Calculated properties

formula  space group  case  method  remark  result
hexagonal close-packed Y  -  -  LDA  -  density of electronic states g(E) within roughly 0.2 eV on either side of the Fermi level 1.960 states/eV per atom; ⟨vF⟩ 2.560 10⁵ m/s
AlB2-type YB2  -  -2.4% isotropic strain within the (0001) plane  PBE  -  density of electronic states g(E) within roughly 0.2 eV on either side of the Fermi level 0.347 states/eV per atom; ⟨vF⟩ 6.015 10⁵ m/s; free-carrier plasma energy averaged over all directions 5.458 eV; Drude ħω_p (ab-plane component) 5.737 eV; c-axis unscreened plasma energy 4.854 eV; direction-averaged ρλ 10.48 10⁻¹⁶ Ω m²
Ir3Pt  P-6m2, #187  -  PBEsol  -  density of electronic states g(E) within roughly 0.2 eV on either side of the Fermi level 1.351 states/eV per atom; ⟨vF⟩ 4.225 10⁵ m/s; free-carrier plasma energy averaged over all directions 7.636 eV; Drude ħω_p (ab-plane component) 7.636 eV; c-axis unscreened plasma energy 7.637 eV; direction-averaged ρλ 4.444 10⁻¹⁶ Ω m²
rock-salt SnSb  Fm-3m, #225  -  LDA (VWN)  -  density of electronic states g(E) within roughly 0.2 eV on either side of the Fermi level 0.451 states/eV per atom; ⟨vF⟩ 13.49 10⁵ m/s
CaGe2  I4/mmm, #139  -  optB88-vdW  -  density of electronic states g(E) within roughly 0.2 eV on either side of the Fermi level 0.505 states/eV per atom; ⟨vF⟩ 5.371 10⁵ m/s
Ge3Sn  P-4m2, #115  -  revPBE  doubtful  density of electronic states g(E) within roughly 0.2 eV on either side of the Fermi level 0.064 states/eV per atom
Nb3W3Al2  R32, #155  -  PBE  -  density of electronic states g(E) within roughly 0.2 eV on either side of the Fermi level 0.960 states/eV per atom
Lu  P63/mmc  -  PBEsol  doubtful: the k-mesh, or the interpolation on it, may be too coarse  density of electronic states g(E) within roughly 0.2 eV on either side of the Fermi level 1.633 states/eV per atom
Li2F  P-3m1, #164  -  PW91  -  density of electronic states g(E) within roughly 0.2 eV on either side of the Fermi level 0.136 states/eV per atom
white tin (Sn)  -  -  r2SCAN  -  density of electronic states g(E) within roughly 0.2 eV on either side of the Fermi level 0.445 states/eV per atom; ⟨vF⟩ 13.34 10⁵ m/s; free-carrier plasma energy averaged over all directions 9.059 eV; Drude ħω_p (ab-plane component) 9.321 eV; c-axis unscreened plasma energy 8.510 eV; direction-averaged ρλ 8.688 10⁻¹⁶ Ω m²
TiRhAl2  P4/mmm  on the lattice of TiAgAl2  PBEsol  -  density of electronic states g(E) within roughly 0.2 eV on either side of the Fermi level 0.836 states/eV per atom; ⟨vF⟩ 3.278 10⁵ m/s; free-carrier plasma energy averaged over all directions 4.268 eV; Drude ħω_p (ab-plane component) 4.641 eV; c-axis unscreened plasma energy 3.399 eV; direction-averaged ρλ 11.35 10⁻¹⁶ Ω m²
NiCu  R-3m, #166  constrained to the PtCu lattice  LDA  doubtful  density of electronic states g(E) within roughly 0.2 eV on either side of the Fermi level 1.086 states/eV per atom; degree of spin polarisation around EF -47.01 %
L12 Pt3In  -  -  PBEsol  -  density of electronic states g(E) within roughly 0.2 eV on either side of the Fermi level 0.742 states/eV per atom; ⟨vF⟩ 3.960 10⁵ m/s; polycrystalline shear modulus in the Voigt-Reuss-Hill approximation 76.36 GPa; Young's modulus E in the Hill approximation 206.2 GPa; elastic constant C11 300.2 GPa; elastic constant C12 194.1 GPa
HfPt2Sn  Fm-3m, #225  -  LDA  -  density of electronic states g(E) within roughly 0.2 eV on either side of the Fermi level 0.498 states/eV per atom; ⟨vF⟩ 6.431 10⁵ m/s
Pt2Si  I4/mmm  at 1.5 GPa  r2SCAN  -  density of electronic states g(E) within roughly 0.2 eV on either side of the Fermi level 0.234 states/eV per atom; ⟨vF⟩ 11.17 10⁵ m/s
Ti  Fm-3m  -  MS2  -  density of electronic states g(E) within roughly 0.2 eV on either side of the Fermi level 1.565 states/eV per atom; ⟨vF⟩ 3.438 10⁵ m/s
Y2C  R-3m  -2% biaxial strain in the (0001) plane  r2SCAN  -  density of electronic states g(E) within roughly 0.2 eV on either side of the Fermi level 0.752 states/eV per atom; ⟨vF⟩ 2.548 10⁵ m/s; free-carrier plasma energy averaged over all directions 2.611 eV; Drude ħω_p (ab-plane component) 2.967 eV; c-axis unscreened plasma energy 1.686 eV; direction-averaged ρλ 19.47 10⁻¹⁶ Ω m²
L12 YPt3  Pm-3m  -  optB88-vdW  -  density of electronic states g(E) within roughly 0.2 eV on either side of the Fermi level 0.721 states/eV per atom; ⟨vF⟩ 3.988 10⁵ m/s
gray antimony (Sb)  -  -  PBE  doubtful  density of electronic states g(E) within roughly 0.2 eV on either side of the Fermi level 0.064 states/eV per atom
TiWCo6  P-6m2, #187  -  r2SCAN  -  density of electronic states g(E) within roughly 0.2 eV on either side of the Fermi level 0.776 states/eV per atom; polycrystalline shear modulus in the Voigt-Reuss-Hill approximation 144.2 GPa; Young's modulus E in the Hill approximation 368.2 GPa; elastic constant C11 476.8 GPa; elastic constant C12 190.2 GPa; elastic constant C13 150.4 GPa
HfWVC2  R3m, #160  -  r2SCAN  -  density of electronic states g(E) within roughly 0.2 eV on either side of the Fermi level 0.295 states/eV per atom; polycrystalline shear modulus in the Voigt-Reuss-Hill approximation 157.2 GPa; Young's modulus E in the Hill approximation 389.9 GPa; elastic constant C11 460.1 GPa; elastic constant C12 110.8 GPa; elastic constant C13 155.8 GPa
LaRh2Si2  I4/mmm  on the lattice of LaCu2Si2  r2SCAN  -  density of electronic states g(E) within roughly 0.2 eV on either side of the Fermi level 0.555 states/eV per atom; free-carrier plasma energy averaged over all directions 4.076 eV; Drude ħω_p (ab-plane component) 3.690 eV; c-axis unscreened plasma energy 4.753 eV; direction-averaged ρλ 13.60 10⁻¹⁶ Ω m²; ab-plane ρ × λ 14.82 10⁻¹⁶ Ω m²
Nb2AlC MAX phase  P63/mmc, #194  -  PBE  -  density of electronic states g(E) within roughly 0.2 eV on either side of the Fermi level 0.397 states/eV per atom
alpha-Hf  -  -  PBEsol  -  density of electronic states g(E) within roughly 0.2 eV on either side of the Fermi level 0.797 states/eV per atom; ⟨vF⟩ 3.937 10⁵ m/s; free-carrier plasma energy averaged over all directions 4.245 eV; Drude ħω_p (ab-plane component) 4.160 eV; c-axis unscreened plasma energy 4.410 eV; direction-averaged ρλ 13.53 10⁻¹⁶ Ω m²
zinc-blende SnGe  -  -3% isotropic strain within the (001) plane  PBEsol  -  density of electronic states g(E) within roughly 0.2 eV on either side of the Fermi level 0.046 states/eV per atom; polycrystalline shear modulus in the Voigt-Reuss-Hill approximation 30.97 GPa; Young's modulus E in the Hill approximation 79.63 GPa; energy relative to the unstrained structure 15.41 meV/atom; average of the two in-plane principal stresses (tension taken as positive) -2.894 GPa; Hill-averaged Poisson ratio 0.286
D022 TiAl3  -  ε_[110] = +1%, uniaxial  PBEsol  -  density of electronic states g(E) within roughly 0.2 eV on either side of the Fermi level 0.450 states/eV per atom; ⟨vF⟩ 4.492 10⁵ m/s; free-carrier plasma energy averaged over all directions 4.208 eV; direction-averaged ρλ 14.33 10⁻¹⁶ Ω m²; energy relative to the unstrained structure 1.243 meV/atom; axial stress under uniaxial loading (tensile positive) 2.594 GPa
HfIr3  Pm-3m, #221  -  LDA  -  density of electronic states g(E) within roughly 0.2 eV on either side of the Fermi level 0.672 states/eV per atom; ⟨vF⟩ 5.226 10⁵ m/s; polycrystalline shear modulus in the Voigt-Reuss-Hill approximation 175.5 GPa; Young's modulus E in the Hill approximation 446.5 GPa; elastic constant C11 476.8 GPa; elastic constant C12 250.6 GPa
fluorite-type AuGa2  -  -  PBEsol  -  density of electronic states g(E) within roughly 0.2 eV on either side of the Fermi level 0.308 states/eV per atom; ⟨vF⟩ 11.17 10⁵ m/s; free-carrier plasma energy averaged over all directions 7.619 eV; direction-averaged ρλ 10.28 10⁻¹⁶ Ω m²
TiCu  P4/mmm, #123  constrained to the MoCu lattice  PBEsol  -  density of electronic states g(E) within roughly 0.2 eV on either side of the Fermi level 0.890 states/eV per atom; ⟨vF⟩ 4.396 10⁵ m/s; maximum site-projected spin moment 0.000 μ_B; free-carrier plasma energy averaged over all directions 6.400 eV; Drude ħω_p (ab-plane component) 6.944 eV; c-axis unscreened plasma energy 5.141 eV
Hf3MoN4  P-6m2, #187  constrained to the Nb3MoN4 lattice  PBEsol  -  density of electronic states g(E) within roughly 0.2 eV on either side of the Fermi level 0.496 states/eV per atom
OsO2  P42/mnm  -  LDA  -  density of electronic states g(E) within roughly 0.2 eV on either side of the Fermi level 0.457 states/eV per atom
TaWMo2  F-43m  -  PBE  -  density of electronic states g(E) within roughly 0.2 eV on either side of the Fermi level 0.438 states/eV per atom; ⟨vF⟩ 7.244 10⁵ m/s